{"formula": "FeNi2S4", "sg": "C2/m", "case": "fixed FeV2S4 cell", "xc": "DFT (PBEsol)", "nearest-neighbor distance averaged over all atoms [angstrom]": 2.237, "⟨dNN⟩ (Ni site, 6-fold coordination) [angstrom]": 2.316}
{"formula": "Ir2Te", "sg": "P6_3/mmc", "case": "fixed Pt2Te cell", "xc": "r2SCAN meta-GGA", "DOS within ~0.2 eV of EF [states/eV per atom]": 1.165}